Calculated properties

r²SCAN molecular dynamics gives the recoil ejection of TiO from the surface of (100) surface of TiN, bare before 5.6 N per nm² were replaced by O (one trajectory at a recoil energy of 11.17 eV, collective outward-normal kick to TiO including bridging ligands, 3 Ti-N, 1 Ti-O and 4 O-Ti surface bonds, Ti 0.27 Å below the highest atom, 0.71 nm² cell, 0 K) a potential energy gained by the system at time 101.69 fs of 8.43 eV, a potential energy gained by the system at time 132.32 fs of 9.19 eV and a potential energy gained by the system at time 166.22 fs of 9.16 eV.

r²SCAN molecular dynamics predicts that the recoil ejection of ZrF from the surface of fluorine-modified monoclinic ZrO2(-111) (formerly bare, O substituted by 2 F, 0.8 per nm²) (one trajectory at a recoil energy of 21.11 eV, collective outward-normal kick to ZrF including bridging ligands, 5 Zr-O, 1 Zr-F and 1 F-Zr surface bonds, Zr 1.15 Å below the highest atom, 1.33 nm² cell, 0 K) (remark: may be off, as the trajectory didn't conserve energy well) has a potential energy gained by the system at time 8.81 fs of 1.83 eV, a potential energy gained by the system at time 18.42 fs of 4.64 eV, a potential energy gained by the system at time 29.01 fs of 7.01 eV, a potential energy gained by the system at time 39.51 fs of 9.30 eV, a potential energy gained by the system at time 55.5 fs of 10.67 eV and a potential energy gained by the system at time 75.87 fs of 11.42 eV.

r²SCAN molecular dynamics predicts that one impact of a neutral 25 eV Ar atom on GaN (0001) bearing three Cl atoms for each four Ga atoms of the top layer (normal incidence, impact parameters 1.42 Å to Cl (1.8 Å above the surface) and 0.16 Å to Ga (0.1 Å below), slab at 0 K, depth measured from the topmost host atom, positive inward) (remark: one trajectory, not a mean) has a potential energy gained by the system at time 42.8 fs of 9.63 eV, a potential energy gained by the system at time 49.3 fs of 11.16 eV, a potential energy gained by the system at time 81.9 fs of 13.68 eV, a potential energy gained by the system at time 118.4 fs of 14.04 eV, a potential energy gained by the system at time 152.1 fs of 10.69 eV and a potential energy gained by the system at time 185.8 fs of 8.43 eV.

r²SCAN molecular dynamics predicts that one impact of a neutral 50 eV Ar atom on monolayer MoS2 (incidence angle 75° from the surface normal, impact parameters 1.74 and 1.81 Å to two top-layer S atoms, slab at 0 K, depth measured from the topmost host atom, positive inward) (remark: one trajectory, not a mean) has a potential energy gained by the system at time 26 fs of 0.52 eV, a potential energy gained by the system at time 30.2 fs of 0.58 eV, a potential energy gained by the system at time 44.6 fs of 4.07 eV, a potential energy gained by the system at time 51.6 fs of 2.36 eV, a potential energy gained by the system at time 77.8 fs of 3.33 eV and a potential energy gained by the system at time 99.6 fs of 2.39 eV.

r²SCAN molecular dynamics predicts that the recoil ejection of N from the surface of initially clean Cu(110) with 2.8 N atoms added per nm² (single trajectory, N bonded to 4 Cu atoms of the slab and 0.02 Å lower than the highest atom, given 5.247 eV of kinetic energy along the outward normal, 0.72 nm² supercell, T = 0 K) has a potential energy gained by the system at time 110.26 fs of 4.95 eV.

r²SCAN molecular dynamics gives the recoil ejection of AlCl2 from the surface of initially clean Al(110) with 8.9 Cl atoms added per nm² (individual trajectory after a 3.123 eV surface-normal kick toward the vacuum on AlCl2 as a whole, linked to the slab by 2 Al–Cl bonds, its Al located 1.66 Å below the uppermost atom, 0.90 nm² cell at 0 K) (remark: may be off, as the trajectory didn't conserve energy well) a potential energy gained by the system at time 22.67 fs of 0.42 eV, a potential energy gained by the system at time 45.73 fs of 1.02 eV, a potential energy gained by the system at time 80.79 fs of 1.05 eV, a potential energy gained by the system at time 131.44 fs of 1.22 eV, a potential energy gained by the system at time 174.29 fs of 1.34 eV and a potential energy gained by the system at time 213.25 fs of 1.31 eV.

r²SCAN molecular dynamics predicts that the recoil ejection of HfF3 from the surface of clean amorphous HfO2 after addition of HF at 15.1 nm⁻² (individual trajectory after a 14.88 eV surface-normal kick toward the vacuum on HfF3 as a whole, linked to the slab by 3 Hf–F bonds, its Hf located 1.54 Å below the uppermost atom, 1.19 nm² cell at 0 K) (remark: may be off, as the trajectory didn't conserve energy well; a learned potential made the glass) has a potential energy gained by the system at time 131.8 fs of 5.59 eV, a potential energy gained by the system at time 154.3 fs of 5.66 eV, a potential energy gained by the system at time 178.3 fs of 6.31 eV and a potential energy gained by the system at time 200.8 fs of 6.71 eV.

r²SCAN molecular dynamics predicts that one impact of a neutral 25 eV Ar atom on monolayer WSe2 (normal impact, line of incidence missing the top Se by 0.51 Å and the W 1.7 Å below the top by 1.48 Å, substrate at 0 K, z measured downward from the highest host atom, z < 0 above) (remark: one trajectory, not a mean) has a potential energy gained by the system at time 140.8 fs of 14.06 eV and a potential energy gained by the system at time 354.9 fs of 12.13 eV.

r²SCAN molecular dynamics predicts that one impact of a neutral 50 eV Xe atom on bare Si(100), with buckled dimers (p(2×2)) (incident along the normal, aimed at a point 0.1 Å from the highest Si atom, on a line that passes 0.10 Å from Si at the top and 1.82 Å from Si 1.4 Å below the top, slab at 0 K, depths below the host's highest atom, negative above it) (remark: one trajectory, not a mean) has a potential energy gained by the system at time 1.3 fs of 0.00 eV, a potential energy gained by the system at time 8.9 fs of 0.13 eV, a potential energy gained by the system at time 16.5 fs of 0.80 eV, a potential energy gained by the system at time 24.2 fs of 2.59 eV, a potential energy gained by the system at time 32.2 fs of 7.74 eV and a potential energy gained by the system at time 34 fs of 8.47 eV.

r²SCAN molecular dynamics gives one impact of a neutral 35 eV Ar atom on clean Ru(0001) surface (launched straight down at a 0 K slab, toward a spot 0.1 Å from the middle of the widest space between top atoms, on a line 1.46 Å from one top Ru and 1.58 Å from a second, depths counted down from the highest host atom, negative values lying above it) (remark: one trajectory, not a mean) a potential energy gained by the system at time 614.5 fs of 8.89 eV.

r²SCAN molecular dynamics gives the recoil ejection of SiHF from the surface of Si0.5Ge0.5(100)-(2×1), with one H on each dimer atom, then modified (added HF: 3.3 per nm²) (kick along the outward normal to the group SiHF as a whole, which has 2 Si-Ge bonds to the surface and whose Si lies 3.13 Å below the highest atom, 1.22 nm² cell at 0 K, one trajectory after a recoil of 5.479 eV) a potential energy gained by the system at time 212.54 fs of 4.07 eV, a potential energy gained by the system at time 275.54 fs of 4.30 eV and a potential energy gained by the system at time 340.04 fs of 4.39 eV.

r²SCAN molecular dynamics predicts that the recoil ejection of Ge from the surface of Ge(100)-(2×1), with one Cl on each dimer atom (kick along the outward normal to the Ge atom, which has 4 Ge-Ge bonds to the surface and lies 3.28 Å below the highest atom, 1.28 nm² cell at 0 K, one trajectory after a recoil of 10.42 eV) has a potential energy gained by the system at time 283.16 fs of 8.21 eV.

r²SCAN molecular dynamics gives one impact of a neutral 25 eV He atom on rearranged amorphous Si3N4 with F and NH (normal incidence, impact parameter 1.77 Å to H (0.7 Å above the top) and 1.30 Å to N (at the top), slab at 0 K, depths below the host's highest atom, negative above it) (remark: one trajectory, not a mean; a learned potential made the glass) a potential energy gained by the system at time 11.9 fs of 13.86 eV, a potential energy gained by the system at time 13.1 fs of 11.89 eV, a potential energy gained by the system at time 27.5 fs of 12.80 eV, a potential energy gained by the system at time 42.1 fs of 6.61 eV, a potential energy gained by the system at time 55 fs of 5.79 eV and a potential energy gained by the system at time 70.4 fs of 5.93 eV.

r²SCAN molecular dynamics predicts that the recoil ejection of Mo from the surface of initially clean Mo(110) with 21.5 H atoms added per nm² (kick along the outward normal to Mo, 10 Mo-Mo and 4 Mo-H bonds to the surface, 1.17 Å below the highest atom, 0.84 nm² cell at 0 K, one trajectory at 10.13 eV recoil) has a potential energy gained by the system at time 13.22 fs of 1.15 eV, a potential energy gained by the system at time 23.97 fs of 2.13 eV, a potential energy gained by the system at time 37.17 fs of 3.11 eV, a potential energy gained by the system at time 52.57 fs of 4.30 eV, a potential energy gained by the system at time 67.97 fs of 5.63 eV and a potential energy gained by the system at time 85.57 fs of 7.16 eV.

r²SCAN molecular dynamics predicts that the recoil ejection of F from the surface of rearranged form of fluorinated β-Ga2O3(010), with terminal F and bridging F (kick along the outward normal to the F atom, which has 2 F-Ga bonds to the surface and lies 0.31 Å below the highest atom, 1.37 nm² cell at 0 K, one trajectory after a recoil of 6.866 eV) has a potential energy gained by the system at time 6.65 fs of 1.26 eV, a potential energy gained by the system at time 14.44 fs of 3.19 eV, a potential energy gained by the system at time 22.54 fs of 4.51 eV, a potential energy gained by the system at time 35.24 fs of 5.51 eV, a potential energy gained by the system at time 51.75 fs of 5.95 eV and a potential energy gained by the system at time 69.75 fs of 6.22 eV.

r²SCAN molecular dynamics predicts that the recoil ejection of O from the surface of clean α-Al2O3(0001) surface (PKA: O, 3 O-Al bonds to the surface, depth 0.14 Å below the highest atom, recoil energy 15.08 eV at polar angle 50° from the outward normal, random unblocked azimuth, 1.37 nm² cell, 0 K, single MD trajectory) has a potential energy gained by the system at time 52.49 fs of 10.33 eV, a potential energy gained by the system at time 61.26 fs of 10.71 eV and a potential energy gained by the system at time 71.9 fs of 11.07 eV.